First-principles data

clean (111) facet of Cu, reaction Hf(OtBu)4 → C16H35HfO4* + H* (by C-H scission; Hf(OtBu)4 = tetrakis(tert-butoxo)hafnium) at a full inhibitor layer of acetylacetone (enol) (bound by Hacac → C5H7O2* + ½ H2; 2.7 per nm²), less one molecule per cell,, 1.48 nm² surface unit cell by rev-vdW-DF2//r2SCAN+rVV10 (remark: not checked against measurements; the inhibitors move aside, over an unknown barrier) -> E$_{TS}$ relative to the separated reactants 0.73 eV, energy barrier with respect to the adsorbed state 1.63 eV, TS energy on the inhibited surface relative to that on the uninhibited surface, each at its best site 0.27 eV, adsorbed-product state energy with respect to the isolated reactants 0.14 eV
gas-phase ion-pair formation e⁻ + GaMe(NH2) → GaMe⁺ + NH2⁻ + e⁻ by r2SCAN-D4//ωB97X-D3(BJ) (remark: not checked against measurements) -> 0 K thermochemical threshold energy 9.37 eV
ferroelectric orthorhombic hafnium oxide, substitutional Si on the Hf site adjacent to a H interstitial ($\mathrm{Si_{Hf}}$–$\mathrm{H_{i}}$), ground-state structure at each charge state q by DD-r2SCAN (remark: not checked against measurements) -> ΔV$_{rel}$ (q = -1, E$_{F}$ = E$_{V}$) 7.4 Å^3, defect relaxation volume in charge state -1 at E$_{F}$ = E$_{CBM}$ 5.6 Å^3, dΔE_f/dε for (001) in-plane biaxial strain (positive in tension), q = -1, ε$_{F}$ = 0 at the VBM -177 meV/%, formation energy change per unit tensile strain under [100] uniaxial stress, q = -1, E$_{F}$ at the valence band maximum -34 meV/%
tantalum arsenide (space group I4$_{1}$md), freestanding 0.62-nm-diameter nanowire oriented along the [100] direction, 6 atoms per unit cell, composition Ta$_{3}$As$_{3}$ by RPBE on rescaled r2SCAN geometries (remark: not checked against measurements) -> formation energy per atom relative to the parent bulk crystal at 0 K 0.748 eV/atom, surface excess energy based on nominal area at 0 K 1.05 J m⁻²
otherwise H-covered Si(001)-2×1 with rebonded SB steps, reaction SiH4(g) → SiH3* + H* (dissociative adsorption) at the two atoms of the upper terrace's last dimer (bare Si and bare Si), 4.73 nm² cell by transition-state theory on r2SCAN+rVV10 (remark: this method missed its lab check on barriers) -> log10 of the reaction rate per free site in s⁻¹ from the gas at 1 Torr and 400 °C 2.4, log10 of the reaction rate per free site in s⁻¹ from the gas at 1 Torr and 600 °C 2.5, log10 of the reaction rate per free site in s⁻¹ from the gas at 1 Torr and 800 °C 2.7, log10 of the reaction rate per free site in s⁻¹ from the gas at 1 Torr and 1000 °C 2.8, log10 k (s⁻¹) for barrier crossing from the adsorbed state, 400 °C 9.3
[Fe(C$_{2}$H$_{6}$O$_{2}$)(H$_{2}$O)$_{4}$]³⁺(aq), octahedral, sextet, ligand bound by 2 alcohol OH, protonated at coordinated alcohol O ×2; ligand, in any protonation state: ethylene glycol by B3LYP-D4/C-PCM with no outer waters -> highest normal-mode frequency (harmonic) 3792 1/cm
organosilicate glass (SiCOH) with CH3/Si = 1/3 (Si$_{30}$C$_{10}$O$_{55}$H$_{30}$ model), reaction Si-CH3 + H2 → Si-H + CH4 of one molecule with one Si-CH3 bond, averaged over 3 representative bonds by rev-vdW-DF2 on r2SCAN+rVV10 geometries (remark: barely checked against measurements; the glass is a bond-switching model; probably about 0.2 eV too low, to judge by coupled cluster on molecules) -> barrier height ΔE‡ relative to the infinitely separated molecule and glass 2.93 eV, barrier height from the molecule's lowest-energy configuration adjacent to the bond 2.95 eV
α-molybdenum disilicide, substitutional Ti on the Mo site ($\mathrm{Ti_{Mo}}$) by GGA-PBEsol (remark: not checked against measurements) -> formation energy change ΔE$_{form}$ for a -1.5% hydrostatic change in cell volume 21 meV, formation energy change ΔE$_{form}$ for a +1.5% hydrostatic change in cell volume -25 meV, ΔE$_{f}$ at -2% biaxial strain in the (001) plane -72 meV, ΔE$_{f}$ at +2% biaxial strain in the (001) plane 28 meV, ΔE$_{f}$ at -1% strain under uniaxial stress along [100] -25 meV, ΔE$_{f}$ at +1% strain under uniaxial stress along [100] -5 meV
an adatom of S on the S face on free-standing monolayer WSSe (Janus 2H) by HSE (remark: not checked against measurements) -> E$_{f}$ (q = 0) vs. α-S 1.30 eV
a single Rh adatom on Rh(100) by GGA-PBEsol (remark: the same calculation in r2SCAN+rVV10 missed its lab check on metal adatoms) -> adsorption energy referenced to the isolated gas-phase atom (negative if bound) -5.741 eV
gas-phase DI channel e⁻ + IrOCl → 2e⁻ + IrO⁺ + Cl by PBE0-D3(BJ)//ωB97X-D3(BJ) (remark: not checked against measurements) -> 0 K thermochemical threshold energy 13.27 eV
silicon carbide (space group F$\bar{4}$3m), (111) surface plane, 20.1 Å slab, relaxed (1×1) cell, cleaved between planes 1.89 Å apart, Si- and C-terminated faces, C atom 2.36 Å below the topmost atom of the C-terminated face by r²SCAN (remark: may depend on the slab's thickness) -> outward relaxation relative to the bulk-terminated position -0.01 Å, lateral atomic relaxation from the bulk-truncated position 0.00 Å, partial charge from Bader analysis -2.67 e, closest C-Si contact 1.879 Å, site-resolved magnetic moment 0.10 μ_B